Simulation summary

[HSE] Pt₃Ni₅ (space group Cmmm): calculated band gap = 0.00 eV
[r²SCAN] Al₃RhY₂ (space group P6₃/mmc): calculated band gap = 0.00 eV